Formula  Space group  Case  Method  Remark  Result
Au2 Bi1 In2 Sb1  P-4m2, #115  Sn substituting for In (site 1 of 2), 25% Sn  r2SCAN+rVV10  -  electronic DOS in a window of about ±0.4 eV centered on the Fermi energy 0.402 states/eV per atom
Al1 Hf2 Mg1 Ni4  P-3m1, #164  -  r2SCAN+rVV10  -  mean atomic volume 14.5 Å³ per atom
MgZr6Al  P4/mmm  In substituting for Mg, 1 in 4  r2SCAN  -  energy of substitution -1.38 eV
Cd1 H1 Rb2 Sb1  P21/m, #11  (010) surface, 4.7 Å film  r2SCAN  -  E_vac − E_CBM 1.19 eV
Np1 S2  P4/nmm, #129  P substituting for S (8-fold site), 1 in 16  PBEsol  -  lattice parameter along the a axis 3.834 Å; unit cell dimension c 7.531 Å; avg. dopant–NN distance (8 neighbors) 2.652 Å; relative variation of the volume per atom -0.153 %
Au1 P1 Sr1  P-6m2, #187  -  r2SCAN  -  mean atomic volume 23.1 Å³ per atom
MnP-type PtGe  Pnma, #62  -  HSE03  -  electronic DOS in a window of about ±0.2 eV centered on the Fermi energy 0.224 states/eV per atom
Al2 Ba1 Te4  P4/nbm, #125  (101) surface, 13.1 Å film  HSE06  -  E_vac − E_CBM 3.38 eV
ordered Hg0.4Zn0.6Se0.6Te0.4  R3m, #160  (11-20) surface, 6.3 Å film  r2SCAN+rVV10  doubtful: it includes the strain energy of another functional's geometry  surface energy 0.35 J/m^2
ordered In0.2Ga0.8As0.6Sb0.4  R3m, #160  -  PET-OMAD-S (machine-learned potential)  -  K0 54 GPa
Ir1 Ru1 Y4  C2/c, #15  neutral missing Y atom (12-fold site), 24-atom cell, from the pure elements  PET-OMat-S (machine-learned potential)  -  formation energy E_f 2.27 eV
MgScPd6  P4/mmm  neutral Pd-on-Mg antisite, 32-atom cell, from the pure elements  HSE06  doubtful: it includes the strain energy of another functional's geometry  formation energy E_f 2.05 eV